Calculated properties

Ba2P in P-3m1 was studied in r²SCAN+rVV10, where its total magnetic moment per atom equals 0.00 μ_B/atom.
Within r²SCAN with HSE06 band edges, N_i in Sr2TaN3 in C2/c (growth conditions most conducive to defect formation) is found to have a defect formation energy at the valence band maximum (q = +3) of 0.37 eV and a defect formation energy at the valence band maximum (q = +2) of 0.62 eV.
Within r²SCAN+rVV10, AcH2(110) on a MgGeP2(001) substrate is found to have an interfacial dipole energy of -2.30 eV.
Within r2SCAN, RbTl2RuF6 in Pmmn is found to have an average Rb Bader charge of 0.92 e, an average Tl Bader charge of 0.86 e, an average Ru Bader charge of 1.78 e and an average F Bader charge of -0.74 e.
TiV3Ru4 in Pmmm was studied in r2SCAN, where its spin-wave stiffness coefficient equals 1330 meV Å² and its exchange stiffness equals 11 pJ/m.
U2N2Te in I4/mmm was studied in r2SCAN, where its EFG tensor eigenvalue V_zz for N equals -0.26 ×10²¹ V/m², its EFG asymmetry parameter η at the N site equals 0.31, its magnitude of e²qQ/h at the N site equals 0.129 MHz, its highest ν_NQR(N) equals 0.107 MHz, its EFG tensor eigenvalue V_zz for Te equals -0.83 ×10²¹ V/m² and its EFG asymmetry parameter η at the Te site equals 0.51.
Within r2SCAN, the 197Au Mössbauer spectrum of Mg6PtAu2 in P-62m is found to have a QS(Au) of 0.37 mm/s, an EFG tensor eigenvalue V_zz for Au of 3.44 ×10²¹ V/m² and an EFG asymmetry parameter η at the Au site of 0.00.
Na4Au2BiP in Amm2 was studied in r2SCAN, where its EFG tensor eigenvalue V_zz for Au equals -42.5 ×10²¹ V/m², its EFG asymmetry parameter η at the Au site equals 0.51, its magnitude of e²qQ/h at the Au site equals 562 MHz and its highest ν_NQR(Au) equals 293 MHz.
tetragonal BaTiO3(210) on top of SnSe(100) [Pnma] was studied in r²SCAN+rVV10 with HSE06 band edges, where its ΔE_v (BaTiO3 relative to SnSe) equals -2.53 eV and its ΔE_c (BaTiO3 relative to SnSe) equals -0.22 eV.
Within r2SCAN, CePaN2Se in Cm is found to have an enthalpy of formation of -2.06 eV per atom.
Within r2SCAN, the 193Ir Mössbauer spectrum of La2TaIr3 in R-3m is found to have a QS(Ir) of 2.92 mm/s, an EFG tensor eigenvalue V_zz for Ir of 18.6 ×10²¹ V/m² and an EFG asymmetry parameter η at the Ir site of 0.33.
Within r²SCAN+rVV10, Cs8Au3Cl4 in C2/m is found to have a total magnetic moment per atom of 0.00 μ_B/atom.
Within r2SCAN, the P_C–As_C pair in C in Fd-3m is found to have an E_b for As_C^+1 + P_C^0 -> (As_C-P_C)^+1 (positive if bound) of -1.26 eV.
Within r²SCAN + spin-orbit coupling, Fe2SnBr8 in C2/m is found to have an orbital contribution to the Fe magnetic moment with spins oriented along [0.11 0 1] of 0.073 μB and a Fe orbital moment for magnetization along the b axis of 0.071 μB.
Neutral Vac_Sn in TiSnO4 in Cmmm (Sn-rich regime) was studied in r2SCAN, where its unrelaxed defect formation energy equals 13.04 eV and its total magnetic moment change ΔM equals 2 μB.
Within r2SCAN, YIrAl in Pnma is found to have an EFG tensor eigenvalue V_zz for Ir of 23.0 ×10²¹ V/m², an EFG asymmetry parameter η at the Ir site of 0.27, a magnitude of e²qQ/h at the Ir site of 453 MHz and a highest ν_NQR(Ir) of 229 MHz.
Within r2SCAN, Li2Ta2Ir2GaAl in P-4m2 is found to have an EFG tensor eigenvalue V_zz for Ir of -3.48 ×10²¹ V/m², an EFG asymmetry parameter η at the Ir site of 0.95, a magnitude of e²qQ/h at the Ir site of 68.6 MHz and a highest ν_NQR(Ir) of 39.1 MHz.
Experimentally, CuN3 (I41/a) has a band gap of 4.17 eV. CuN3 in I41/a (on the r2SCAN structure) was studied in G0W0 from r²SCAN, where its theoretical direct gap E_g^dir equals 2.79 eV.
The 197Au Mössbauer spectrum of Ni2Pt6Au in C2/m was studied in r2SCAN, where its QS(Au) equals -1.28 mm/s, its EFG tensor eigenvalue V_zz for Au equals -10.9 ×10²¹ V/m² and its EFG asymmetry parameter η at the Au site equals 0.82.
The 197Au Mössbauer spectrum of Ir2AuB2 in I4/mmm was studied in r2SCAN, where its QS(Au) equals 1.17 mm/s, its EFG tensor eigenvalue V_zz for Au equals 11.1 ×10²¹ V/m² and its EFG asymmetry parameter η at the Au site equals 0.00.
Conduction electrons in ZnS in P3m1 was studied in r²SCAN + spin-orbit coupling, where its S at carrier concentration 1e+19 cm⁻³ and T = 900 K equals -241 uV/K.
Within HSE06 + spin-orbit coupling, holes in AuTe2Cl in Cmcm is found to have a S at carrier concentration 1e+18 cm⁻³ and T = 600 K of 9 uV/K.
a PbI2/SiH van der Waals heterostructure was studied in r²SCAN+rVV10 with HSE06 band edges, where its ΔE_c (PbI2 relative to SiH) equals -1.667 eV.
Within r2SCAN, the 197Au Mössbauer spectrum of Ni8Au in I4/mmm is found to have a QS(Au) of 0.39 mm/s, an EFG tensor eigenvalue V_zz for Au of 3.68 ×10²¹ V/m² and an EFG asymmetry parameter η at the Au site of 0.00.
Within r²SCAN+rVV10, AuSiF6 in P-1 (evaluated at temperature T = 300 K) is found to have a lattice thermal conductivity along the a axis within a single 100 nm grain of 3.8 W/m-K, a lattice thermal conductivity κ_L of an individual 100 nm crystallite along the b axis of 2.4 W/m-K and a lattice thermal conductivity κ_L of an individual 100 nm crystallite along the c axis of 3.5 W/m-K.
The 193Ir Mössbauer spectrum of Sc2NiIrGa4 in Amm2 was studied in r2SCAN, where its QS(Ir) equals 1.43 mm/s, its EFG tensor eigenvalue V_zz for Ir equals 9.22 ×10²¹ V/m² and its EFG asymmetry parameter η at the Ir site equals 0.19.
V6AuSb in Pm-3 was studied in r²SCAN + spin-orbit coupling, where its magnetocrystalline anisotropy constant equals -0.48 MJ/m³ and its magnetocrystalline anisotropy (MCA) equals -0.060 meV per magnetic atom.
Within r2SCAN, CaPdAgAu in I-4m2 is found to have an EFG tensor eigenvalue V_zz for Au of 18.9 ×10²¹ V/m² and an EFG asymmetry parameter η at the Au site of 0.00.
Within r²SCAN+rVV10 and r²SCAN, ordered Hg0.25Zn0.75Te in Pmn21 is found to have a hole polaron effective mass of 0.53 m₀.
Within r2SCAN, LiHgRhF6 in P-31c is found to have an EFG tensor eigenvalue V_zz for Hg of -4.93 ×10²¹ V/m² and an EFG asymmetry parameter η at the Hg site of 0.00.
Within r²SCAN + spin-orbit coupling, KLiMnN2 in C2/m is found to have a Mn orbital moment for magnetization along the b axis of -0.007 μB and an orbital contribution to the Mn magnetic moment with spins oriented along [0.47 0 1] of -0.008 μB.
La2MgZnS5 in Cmc21 was studied in HSE06 + spin-orbit coupling, where its intrinsic S at 900 K equals -460 uV/K.